At the r²SCAN level, Pt9Cu2Au (P4/mmm) shows a plasma energy ħω_p of 5.44 eV, a square root of the mean-square Fermi velocity of 4.37 ×10⁵ m/s, a bulk resistivity × electron mean free path of 8.36 ×10⁻¹⁶ Ω m², a min. plasma freq. of 5.14 eV, a maximum Drude plasma frequency of 5.59 eV and a figure of merit ρλ along the optimal transport axis of 8.07 ×10⁻¹⁶ Ω m².
At the r²SCAN level, Ni3PdAl4 (P4/mmm) shows a n(Ni 3d) per atom summed over filled states of 9.0, a mean energy of the filled nickel 3d states measured from the Fermi level of -2.29 eV, a n(Pd 4d) per atom summed over filled states of 9.3, a mean energy of the filled palladium 4d states measured from the Fermi level of -4.59 eV, a n(Al 3p) per atom summed over filled states of 2.3 and a mean energy of the filled aluminum 3p states measured from the Fermi level of -4.52 eV.
At the HSE06 level, C12H20CoN2O12 (P-1) shows a computed electronic band gap of 3.3 eV.
At the r²SCAN level, AgFe2S3 (P2_1/c) shows an electron effective mass at 4° from the normal to the bc plane of 1.4 m₀, an electron effective mass at 4° from the c axis of 5.9 m₀ and an effective electron mass in the b direction of 8.6 m₀.
At the r²SCAN+U shifted to the HSE06 gap level, Sr3NiIrO6 (R-3c) shows a n(E ⊥ c) at 589 nm of 1.53 and a n (E ∥ c, λ = 589 nm) of 0.42.
At the r²SCAN+rVV10 level, Ba2Zr3S8 (C2/m) shows an energy separation ΔE to the next valence band of 0.10 eV.
According to r²SCAN shifted to the HSE06 gap + SOC, Fr2HgPo2 (C2/m) has a RI at 589 nm (along b) of 2.43, a refractive index at 589 nm at 25° to the c axis of 2.53 and a refractive index n at 42° from [100] (λ = 589 nm) of 4.41.
According to r²SCAN+rVV10, Rb2TmYSe4 (P2/m) has an atomic volume of 30 Å³ per atom.
According to HSE06, Cd2PtBr8 (C2/m) has a computed electronic band gap of 2.4 eV.
At the r²SCAN level, Tl2BaTiF8 (P2/m) shows an electron effective mass mn* (density of states) of 13 m₀, a conduction-band effective DOS at 300 K of 1.2e+21 per cm³, a spacing of the two lowest CBs of 0.04 eV, a valence-band hole effective mass of 2.4 m₀, a density-of-states mass md* for holes of 3.3 m₀ and a Nv at 300 K of 1.5e+20 per cm³.
According to r²SCAN, Sr7Ge3 (P6_3mc) has an E_f of -0.5 eV atom⁻¹.
At the r²SCAN+rVV10 level, Sr5Sn2As6 (Pbam) shows a shear modulus G of 26.7 GPa, a tensile modulus of 66.9 GPa, a Poisson's ratio of 0.25, a crystallographic density Dx of 5.00 g/cc, a B of 45.0 GPa and an elastic anisotropy (universal index) of 0.32.